DFT results

Heusler Zn₂AuCu in Fm-3m / DFT-r2SCAN / least plasma energy over polarisations 9.39 eV / share of sunlight that a flat surface absorbs 18 % / plasmonic quality −ε1/ε2 at 633 nm 7.10 / reflectance at 633 nm 93 % / transmittance of daylight through a film 10 nm thick 57 %
HfLuSbTe in R3m, wavelength: 800, thickness: 10 / DFT-PBEsol / least plasma energy over polarisations 3.62 eV / reflectance at 800 nm 48 % / plasmonic quality −ε1/ε2 at 800 nm 0.01 / lightness L* 70 / redness a* 0.00 / yellowness b* 8